Computed values

When an unsupported ultrathin film of rutile-phase TiO2 (P42/mnm) consisting of 6 cation planes parallel to (110) (2×1 cell, bare, doped with 1 Be for Ti and 1 O vacancy per 38 Å² cell, dopants in the outermost cation layer) is calculated with one-shot HSE06 on r2SCAN+rVV10 orbitals and geometries (remark: not checked against measurements), the solution energy (taking up wurtzite BeO and giving off rutile TiO2) is 1.221 eV per Be.